Compound; System; Theory; Remark; Calculated gap of the thin slab with its surface states (before the step) [eV]; Calculated gap of the thin slab with its surface states (after the step, with any gaseous product gone) [eV]
TMS-functionalized amorphous SiO2 with 2.1 O-TMS groups/nm² and 2.1 OH groups/nm²; etch step (*O)3Si(OSi(CH3)3) + HF(g) + NH3(g) → (*O)3SiF + NH3(g) + Si(CH3)3(OH)(g) (HF replacing OSi(CH3)3, with NH3 as the proton's relay), at the Si atom initially coordinated to four O atoms at 1.59, 1.61, 1.65 and 1.65 Å, breaking the 1.59 Å bond, 1.45 nm² supercell; r2SCAN+rVV10; "one patch of a glass that a learned potential made; one site of one small amorphous model"; 5.60; 5.68